Simulation summary

Ga$_{2}$CrV [Fm$\bar{3}$m, #225] by DFT (r2SCAN) -> E$_{f}$ -0.18 eV/atom